Calculations on NbSe2Br2 (C2/m) with r2SCAN+D4 yield a formation energy from the elements of -0.9 eV per atom.